Simulation summary

CaMnAgGe2 [F222] was studied in SevenNet-l3i5 (machine-learned potential), where its formation energy referenced to the I4/mmm phases of CaAg2Ge2 and CaMn2Ge2 equals 48.58 meV per atom.